SrCu(OH)4·H2O (#13), (100) surface plane, H termination above H and O, from the bulk band edges
functional: r²SCAN
VBM depth below vacuum: 4.77 eV

K3Na(SO4)2 (P-3m1), (0001) surface, ending in half a plane of Na over K, from the bulk band edges
functional: r²SCAN
electron affinity χ: -1.62 eV

Al13Os4 (#12), (71-2) surface plane, Al13Os4 termination above Al13Os4
functional: r²SCAN
surface energy σ: 1.76 J/m^2

AuNi3Si6 (#166), neutral nickel vacancy defect, site 6c at 0 0 0.42, Ni-rich
functional: r²SCAN
E_form: 2.27 eV